Simulation summary

Q: What does ωB97M-V/SMD//B3LYP-D4 give for the aqueous cleavage of the Sn-O bond of Sn(CH3)(OH)2-OSn(OH)2CH3 (a cluster model of a tin-oxo resist) by H2O2 (keeping its O-O bond) (3 added explicit waters, c(etchant) = 1 mol/L, via initial addition of the new group to the metal) (remark: this method missed its lab check; includes the metal's uptake of water; the metal may hold too few waters; forms with a further bridge, which can be much lower, were left out)?
A: The Gibbs energy of the reactant complex relative to the separated reactants (25 °C) is -13.5 kJ/mol, the Gibbs energy of the first transition state relative to the separated reactants (Sn-O forms, 25 °C) is -3.7 kJ/mol, the Gibbs energy of the first intermediate relative to the separated reactants (with the bond whole and a new group other than water on the metal, 25 °C) is -12.2 kJ/mol, the Gibbs energy of the second transition state relative to the separated reactants (H transfer, 25 °C) is -4.0 kJ/mol, the Gibbs energy of the second intermediate relative to the separated reactants (with the bond whole and a new group other than water on the metal, 25 °C) is -12.2 kJ/mol and the Gibbs energy of the third transition state relative to the separated reactants (Sn-O breaks, 25 °C) is 0.0 kJ/mol.

Task: estimate the HISS result for H_O in a-InSnO (In:Sn = 9:1) (site-averaged, EF at the CBM, relative to ½O₂ and ½H₂) (remark: a learned potential made the glass; not checked against measurements; some of its traps are shallow in r2SCAN, and may ionise in a larger cell).
Answer: formation energy (charge +1) 3.03 eV

Task: estimate the r2SCAN with semicore states result for a Zn atom (bonded to 4 O at 1.90 to 2.11 Å) in a-InGaZnO₄ obtained at a quenching rate of 3 K ps⁻¹ (defect-free, melt-quenched sample 6) (remark: such values missed their lab check; a learned potential made the glass).
Answer: quadrupole coupling C_Q of ⁶⁷Zn 26.0 MHz

Q: What does G0W0@ωB97X-D3(BJ)//ωB97X-D3(BJ) give for gaseous Ru(NMe2) (name: (dimethylamido)ruthenium) (remark: not checked against measurements)?
A: The binding energy of occupied level 7 (counted from the highest, with levels of like energy grouped) is 9.8 eV, the binding energy of occupied level 8 (counted from the highest, with levels of like energy grouped) is 11.0 eV, the binding energy of occupied level 9 (counted from the highest, with levels of like energy grouped) is 11.6 eV, the binding energy of occupied level 10 (counted from the highest, with levels of like energy grouped) is 12.7 eV, the binding energy of occupied level 11 (counted from the highest, with levels of like energy grouped) is 13.4 eV and the binding energy of occupied level 12 (counted from the highest, with levels of like energy grouped) is 14.6 eV.

Task: estimate the r²SCAN result for Nb substituting for Rh at the Σ3 (111)[11̄0] symmetric tilt grain boundary in RhAl with the CsCl structure (most stable site, solute coverage of 1 atom per 0.61 nm²).
Answer: shortest Nb-Al distance from the solute 2.76 Å, shortest Nb-Rh distance from the solute 3.12 Å, Hirshfeld magnetic moment of the Nb solute 0.43 μB and Voronoi volume of the Nb solute 17.0 Å³

Task: estimate the PBEsol result for Hf₀.₇₅Zr₀.₂₅O₂ (polar orthorhombic Pca2₁) doped with Al on 6.25% of the cation sublattice and charge-balanced by vacancies on 1.56% of O sites (unstressed, a single quasi-random Hf₂₃Zr₇Al₂O₆₃ supercell, uniform P reversal in which polar and spacer layers trade places) (remark: not checked against measurements).
Answer: switching barrier 48.2 meV per formula unit, energy of the reversed state relative to the start, with the dopants left in place 22.4 meV per formula unit and spontaneous polarization (half the charge switched along c) 45.1 μC/cm²

Q: What does LC-ωPBE-D3(BJ)/SMD//B3LYP-D4 give for the aqueous cleavage of the Ge-O bond of Ge(OH)3-OGe(OH)3 (a cluster model of GeO2) by acid hydrolysis with H3O⁺ (4 further explicit waters, etchant at 1 mol/L, an alternative to the lowest path found, associative path) (remark: this method missed its lab check; probably too high, as the hydronium must stay beside the bond)?
A: The Gibbs energy barrier at 25 °C (largest rise from the reactants or any minimum reached first) is 52.3 kJ/mol.

Task: estimate the r2SCAN with HSE06 band edges result for Be on C's site in Si2CN4 (Aea2) (remark: such peaks were too low in GaN).
Answer: emission peak if radiative (hole capture at charge -2) 2.26 eV

Q: What does RPBE at r2SCAN's lattice give for the Oᵢ-Zr_{Y} associate in cubic yttrium(III) oxide (charge -1, C1 symmetry, local vibrational mode: the highest of 3, mainly a stretch of Zr-O) (remark: its lab check passed, but had no case like this)?
A: The harmonic wavenumber is 665 cm-1.

Task: estimate the HSE06 on r2SCAN geometries result for an O atom (bonded to 2 In and 1 Ga; 2.85 Å from the defect) at interstitial H (charge -1; as a hydroxyl; nearest metals Zn at 2.6 Å, In at 2.6 Å, In at 2.9 Å, In at 2.9 Å and In at 3.0 Å) in amorphous mixed oxide of indium, gallium and zinc in the atomic proportions 2:1:2 (remark: such values missed their lab check; a learned potential made the glass; it may ionize in a larger cell; metals trap two of the electrons, and in HSE06 such forms are almost never as stable as charge +1).
Answer: quadrupole coupling C_Q of ¹⁷O 4.80 MHz

Task: estimate the r²SCAN result for cleavage on the (100) plane of Cu3Pd (Pm-3m) (L12 structure) (remark: this method missed its lab check; leaves out plastic flow and lattice trapping).
Answer: Griffith mode-I fracture toughness (lowest over the crack front's directions) 0.72 MPa m^0.5 and Griffith mode-I fracture toughness (highest over the crack front's directions) 0.76 MPa m^0.5

Q: What does r2SCAN on HSE06 geometries give for Cd_{Ga} in monoclinic gallia (charge 0, spin 1/2, on the Ga site with 6 O at a mean 2.00 Å, about C1 symmetry, nucleus: O with 3 Ga at 1.85 to 2.05 Å and 1 Cd at 2.21 Å, 3.07 Å from the atom with the most spin)?
A: The quadrupole coupling eQVzz/h of ¹⁷O is -2.66 MHz and the net spin on the atom (in its Voronoi cell) is 0.049 electrons.

Task: estimate the HSE06 on r2SCAN geometries result for heavily S-doped 4H-SiC (P6_3mc) with 2.78% substitution on the Si sublattice (1.3×10²¹ cm⁻³) (dopants neutral and periodically repeated, site with 4 C nearest neighbours (hexagonal), cell held at the undoped r2SCAN lattice, Wyckoff site symmetry m, SOC off) (remark: not checked against measurements; another form is close in energy, and other methods may prefer it).
Answer: shift on doping of the lowest level into which the conduction band edge splits -1.719 eV, spectral weight of the lowest level into which the conduction band edge splits 9 %, shift on doping of the second-lowest level into which the conduction band edge splits -0.004 eV, spectral weight of the second-lowest level into which the conduction band edge splits 51 %, shift on doping of the third-lowest level into which the conduction band edge splits 0.050 eV and spectral weight of the third-lowest level into which the conduction band edge splits 21 %

Task: estimate the HSE06 result for an In atom (bonded to 5 O at 2.07 to 2.46 Å and 1 S at 2.68 Å; bonded to the added S; 0.9 Å into the amorphous HfO2 from the interface) at an O vacancy with added S (charge +6; 2.2 Å into the amorphous HfO2 from the interface) in a stack of a-HfO₂/a-In₂O₃ stack (remark: one small model of the interface; includes a wider rearrangement of the stack).
Answer: intrinsic-atomic-orbital (IAO) charge of In (ground state) 1.10 e

Task: estimate the LAK on r2SCAN geometries result for an In atom (bonded to 6 O; to 5 O without the defect; 3.39 Å from the defect) at an O vacancy (charge +2; the missing O was bonded to 1 Ga and 2 Zn; nearest metals Zn at 2.0 Å, Ga at 2.4 Å, Zn at 2.7 Å, Zn at 2.8 Å and Ga at 3.3 Å) in amorphous mixed oxide of indium, gallium and zinc in the atomic proportions 2:1:3 (remark: such values missed their lab check, which had only other elements; a learned potential made the glass; includes a lasting rearrangement of the glass).
Answer: quadrupole coupling C_Q of ¹¹⁵In -155 MHz

Task: estimate the r²SCAN result for Ti_{Ru} in tetragonal Ru₂Al₃ (I4/mmm) (chemical potentials bounded by the elemental phases or spontaneous vacancy formation, competing compounds not considered) (remark: not checked against measurements).
Answer: solution energy (Ru-rich, Ti from bulk Ti) 0.99 eV and solution energy (Al-rich, Ti from bulk Ti) -0.92 eV

Q: What does PBEsol on HSE06 geometries give for C on Si's site next to F on C's site in 4H-SiC (P63mc) (4H polytype, charge 0, spin 1/2, on the hexagonal site of Si and the quasi-cubic site of C, about Cs symmetry)?
A: The net spin on all the C atoms is 0.70 electrons, the net spin on all the F atoms is 0.01 electrons and the net spin on all the Si atoms is 0.28 electrons.

Q: What does HSE06 give for the Vac_{O}-Al_{La} associate in hexagonal lanthanum(III) oxide (P3̄m1) (charge -2, spin 1, on the O site with 4 La at a mean 2.39 Å, about C1 symmetry, nucleus: La with 7 O at 2.31 to 2.75 Å, 8.73 Å from the atom with the most spin) (remark: hardly checked against measurements for such a metal; the ground state is unsure; probably depends on the cell's size; the orbital term is left out, and may be large; the isotropic part lacks core polarization)?
A: The isotropic ¹³⁹La hyperfine coupling a is 13.1 MHz and the axial ¹³⁹La hyperfine coupling b (A∥ = a + 2b) is -0.25 MHz.

Q: What does r2SCAN-D4//ωB97X-D3(BJ) give for the gas-phase dissociative ionization e⁻ + PdMe2(PMe3) → PdMe2 + PMe3⁺ + 2 e⁻ (remark: not checked against measurements)?
A: The thermochemical threshold energy at 0 K is 8.91 eV.

Task: estimate the RPBE + Boltzmann transport result for monoclinic Ni₃Sn₄ (C2/m) (remark: the same calculation in r2SCAN missed its lab check).
Answer: phonon-limited resistivity at 673 K (xx, along a) 53.6 μΩ cm, phonon-limited resistivity at 673 K (yy, along b) 26.5 μΩ cm, phonon-limited resistivity at 673 K (zz) 48.4 μΩ cm, phonon-limited resistivity at 673 K (xz) 17.5 μΩ cm and phonon-limited resistivity at 673 K (averaged over directions) 36.5 μΩ cm

Q: What does DD-PBE0 on HSE06 geometries give for the Sn_{Hf}-Mg_{Hf} associate in monoclinic hafnium dioxide (P2₁/c) (charge -1, spin 1/2, about C1 symmetry, nucleus: O with 1 Sn at 2.04 Å and 2 Hf at 2.07 to 2.18 Å, 2.72 Å from the atom with the most spin) (remark: this charge is never the stable one)?
A: The isotropic ¹⁷O hyperfine coupling a is -7.43 MHz, the axial ¹⁷O hyperfine coupling b (A∥ = a + 2b) is -7.49 MHz, the quadrupole coupling eQVzz/h of ¹⁷O is -4.00 MHz and the net spin on the atom (in its Voronoi cell) is 0.040 electrons.

Task: estimate the r2SCAN ΔSCF on HSE06 geometries result for an O atom (bonded to 2 Zr at 2.11 to 2.24 Å and 2 Hf at 2.15 to 2.17 Å; 2.5 Å from the defect's centre; 5.2 Å into the orthorhombic Hf0.5Zr0.5O2 from the interface) at an O vacancy (charge -2; 4.5 Å into the orthorhombic Hf0.5Zr0.5O2 from the interface) in a stack of interface model of orthorhombic Hf₀.₅Zr₀.₅O₂(100) on a-SiO₂ (remark: atoms' shifts narrowly missed their lab check; one small model of the interface; the alloy is an ordered stand-in).
Answer: core-level O 1s binding-energy shift (relative to the same atom without the defect) -0.21 eV

Task: estimate the HSE06 ΔSCF on r2SCAN geometries result for Hg_{Ti} in tetragonal strontium titanium oxide (I4/mcm) (charge -2, atom: Sr with 12 O at 2.59 to 3.02 Å, 3.3 Å from the defect) (remark: such values missed their lab check, which had only other elements).
Answer: core-level Sr 3d binding-energy shift (relative to the perfect crystal) 0.27 eV

Task: estimate the PBE0-D3(BJ)/SMD//B3LYP-D4 with no outer waters result for the aqueous conversion of [As(H2SiO4)(OH)2]⁻ (trigonal pyramidal, singlet, ligand bound by 1 O, protonated at O ×2) to [AsO(H3SiO4)(OH)]⁻ (trigonal pyramidal, singlet, ligand bound by 1 O, protonated at O ×3) (balanced by liquid water; ligand, in any protonation state: silicate) (remark: not checked against measurements).
Answer: standard Gibbs energy change at 25 °C -3.6 kJ/mol

Task: estimate the PBEsol on HSE06 geometries result for Al on Ge's site next to a vacancy of O in rutile GeO2 (P42/mnm) (charge 0, spin 1/2, about C2v symmetry, nucleus: Al with 5 O at 1.77 to 1.86 Å, part of the defect, 3.72 Å from the atom with the most spin) (remark: this charge is never the stable one; the isotropic part lacks core polarization).
Answer: isotropic ²⁷Al hyperfine coupling a 5.74 MHz and axial ²⁷Al hyperfine coupling b (A∥ = a + 2b) 1.19 MHz

Task: estimate the r²SCAN result for an H atom (neighbours Ga at 1.59 Å (which has 3 O), In at 1.95 Å (5 O); nearest O at 2.66 and 2.66 Å) at an O vacancy holding one H (charge -1; as H on metal; the missing O was bonded to 1 In and 2 Ga; nearest metals Ga at 1.9 Å, In at 2.0 Å, Ga at 2.5 Å, Zn at 2.7 Å and In at 3.1 Å) in amorphous mixed oxide of indium, gallium and zinc in the atomic proportions 1:2:1 (remark: such values missed their lab check, which had only other elements; a learned potential made the glass; metals trap two of the electrons, and in HSE06 such forms are almost never as stable as charge +1; includes a lasting rearrangement of the glass).
Answer: quadrupole coupling C_Q of ²H 0.087 MHz and field-gradient asymmetry η 0.18

Task: estimate the r²SCAN result for an extra Ti atom in amorphous SiOₓ with x = 1.5 (averaged over cells with only the lowest-energy site of each counted) (remark: not checked against measurements; the glass is a bond-switching model; charge or spin leaves the guest in some cells).
Answer: transition level above valence band (+2/+1) 0.68 eV and transition level above valence band (+1/0) 1.62 eV

Task: estimate the r²SCAN result for In substituting for Al near the a-Al₂O₃/a-In₃GaZn₂O₈ interface (at a depth of 0.3 Å in amorphous Al₂O₃ from interface 1, 4-fold coordinated by O) (remark: one site in one model; shallow levels aren't counted; a charge may be bound only by the small cell).
Answer: stable charge with the Fermi level at the VBM of amorphous In3GaZn2O8 1 e and stable charge with the Fermi level at the CBM of amorphous In3GaZn2O8 0.00 e

Task: estimate the r2SCAN+rVV10 result for the etch step (*Ge)GeI3 → *GeI + GeI2(g) (GeI2 leaving; once the site has reacted with 2 HI) on H/Ge(100)-(2×1) with H-Ge-Ge-H dimers (cell area 1.28 nm²) (remark: its k-points omit Γ, so the gap may be too wide).
Answer: highest occupied level of the slab (before the step, relative to vacuum) -5.44 eV and lowest unoccupied level of the slab (before the step, relative to vacuum) -4.32 eV

Task: estimate the r2SCAN on r2SCAN+rVV10 geometries result for a surface As atom (bonded to 3 Ga, and to F of the adsorbate; 0.4 Å below the adsorbate-free surface's top heavy atom) beside reacted XeF2 (split into Xe (with no bond to the surface), F (on Ga) and F (on As)) on clean GaAs(110) slab (θ = 0.74 nm⁻²) (remark: other products may be lower).
Answer: Bader charge of As (ground state) 0.13 e and Bader charge of As (with the core hole, counting its charge) 0.08 e

Q: What does HSE06 give for Si on C's site next to a vacancy of C in C (Fd-3m) (charge 0, spin 1, about D3d symmetry, nucleus: C with 4 C at 1.53 to 1.55 Å, 2.46 Å from the atom with the most spin, mean of 12 alike)?
A: The isotropic ¹³C hyperfine coupling a is 4.04 MHz, the axial ¹³C hyperfine coupling b (A∥ = a + 2b) is 1.39 MHz, the net spin on the atom (in its Voronoi cell) is 0.018 electrons, the net s spin on the atom (in its PAW sphere) is 0.002 electrons and the net p spin on the atom (in its PAW sphere) is 0.013 electrons.

Task: estimate the rev-vdW-DF2 result for an Al/Cu-terminated η2-CuAl(001) slab (axes b < c < a) with adsorbed atomic H (supercell area of 1.23 nm²) (remark: not checked against measurements).
Answer: mean formation energy per adsorbate (0.8 per nm², against H2(g)) -0.21 eV, mean formation energy per adsorbate (4.1 per nm², against H2(g)) -0.06 eV, mean formation energy per adsorbate (6.5 per nm², against H2(g)) -0.02 eV and mean formation energy per adsorbate (8.1 per nm², against H2(g)) -0.01 eV